Calculated properties

HfInH (P-6m2) was studied in DFT (r2SCAN), where its wavelength of the reflectance dip equals 510 nm and its R at the reflectance dip equals 42 %.
LaY3Sb4 (Cmmm) was studied in r²SCAN+rVV10, where its wavelength of the reflectance dip equals 470 nm and its R at the reflectance dip equals 37 %.
Within DFT (r2SCAN), NiFe₄W (F4̄3m, no. 216) is found to have a wavelength of the reflectance dip of 480 nm and a R at the reflectance dip of 52 %.
MgTiPtZn (F-43m) was studied in DFT (r2SCAN), where its wavelength of the reflectance dip equals 400 nm and its R at the reflectance dip equals 35 %.
Mg₄Ba₂Ge₃Si (P4̄m2, no. 115) was studied in DFT (r2SCAN), where its wavelength of the reflectance dip equals 750 nm and its R at the reflectance dip equals 33 %.
CuRhNiFe (F4̄3m, no. 216) was studied in DFT (r2SCAN), where its wavelength of the reflectance dip equals 740 nm and its R at the reflectance dip equals 59 %.
Al₅Pd₄Ni (P4/mmm, no. 123) was studied in DFT (r2SCAN), where its wavelength of the reflectance dip equals 510 nm and its R at the reflectance dip equals 24 %.
In₂Rh₂Zr (P3̄m1, no. 164) was studied in DFT (r2SCAN), where its wavelength of the reflectance dip equals 410 nm and its R at the reflectance dip equals 44 %.
Sc2Rh4GaGe (P4/mmm) was studied in DFT (r2SCAN), where its wavelength of the reflectance dip equals 470 nm and its R at the reflectance dip equals 38 %.
CoYLa₂Sr (P4/mmm, no. 123) was studied in DFT (r2SCAN), where its wavelength of the reflectance dip equals 630 nm and its R at the reflectance dip equals 49 %.
Within DFT (r2SCAN), GaRu₂Ge (Fm3̄m, no. 225) is found to have a wavelength of the reflectance dip of 700 nm and a R at the reflectance dip of 25 %.
Within DFT (r2SCAN), Zn₂AgMgBa (Imm2, no. 44) is found to have a wavelength of the reflectance dip of 520 nm and a R at the reflectance dip of 54 %.
Within DFT (r2SCAN), AuPtCa₄ (P4/mmm, no. 123) is found to have a wavelength of the reflectance dip of 430 nm and a R at the reflectance dip of 51 %.
Sr4ZnFe3O12 (Im-3m) was studied in r²SCAN+U, where its wavelength of the reflectance dip equals 600 nm and its R at the reflectance dip equals 22 %.
Within DFT (r2SCAN), LaSeS (P4/nmm) is found to have a wavelength of the reflectance dip of 460 nm and a R at the reflectance dip of 16 %.
ScY₂Si₂ (P4/mbm, no. 127) was studied in DFT (r2SCAN), where its wavelength of the reflectance dip equals 670 nm and its R at the reflectance dip equals 44 %.
Hf₅O₂N₅ (C2/m, no. 12) was studied in DFT (r2SCAN), where its wavelength of the reflectance dip equals 750 nm and its R at the reflectance dip equals 18 %.
MgAgIn2 (R-3m) was studied in DFT (r2SCAN), where its wavelength of the reflectance dip equals 520 nm and its R at the reflectance dip equals 78 %.
Within DFT (r2SCAN), Al₃ZnLa (I4mm, no. 107) is found to have a wavelength of the reflectance dip of 470 nm and a R at the reflectance dip of 58 %.
PdCaBaSi₃ (Fmmm, no. 69) was studied in DFT (r2SCAN), where its wavelength of the reflectance dip equals 490 nm and its R at the reflectance dip equals 33 %.
Within r²SCAN+rVV10, Sc₄CBr₄Cl (C2/m, no. 12) is found to have a wavelength of the reflectance dip of 740 nm and a R at the reflectance dip of 23 %.
Within DFT (r2SCAN), MoP4 (C2/c) is found to have a wavelength of the reflectance dip of 440 nm and a R at the reflectance dip of 41 %.
CoAuTe2 (R-3m) was studied in DFT (r2SCAN), where its wavelength of the reflectance dip equals 480 nm and its R at the reflectance dip equals 37 %.
Within DFT (r2SCAN), AgLa₂Si₃ (Fmmm, no. 69) is found to have a wavelength of the reflectance dip of 440 nm and a R at the reflectance dip of 42 %.